Simulation summary

1. trigonal CoBPO<sub>4</sub>(OH)<sub>2</sub> (P3<sub>1</sub>21): r2SCAN+U depth of the opposite-spin VBM below the overall VBM 0.19 eV, conduction band edge splitting ΔE<sub>c</sub> between spin channels 1.35 eV
2. monoclinic ordered Hf<sub>0.5</sub>Ti<sub>0.5</sub>I<sub>3</sub> (C2/m): r2SCAN+U+rVV10 cell volume per atom 38.1 A^3/atom
3. CaCu(AsO4)(OH) (P212121): r2SCAN+U magnitude of e²qQ/h at the Cu site 81.8 MHz, Cu NQR frequency ν<sub>NQR</sub> (highest line) 46.5 MHz, H-site V<sub>zz</sub> 3.21 ×10²¹ V/m², hydrogen electric field gradient (EFG) asymmetry parameter 0.04, magnitude of e²qQ/h at the H site 0.222 MHz, H NQR frequency ν<sub>NQR</sub> (highest line) 0.168 MHz
4. trigonal intermetallic Cu<sub>2</sub>Zn<sub>7</sub> (P-31m): r²SCAN Cu-site V<sub>zz</sub> 0.95 ×10²¹ V/m², copper electric field gradient (EFG) asymmetry parameter 0.00, magnitude of e²qQ/h at the Cu site 5.03 MHz, Cu NQR frequency ν<sub>NQR</sub> (highest line) 2.52 MHz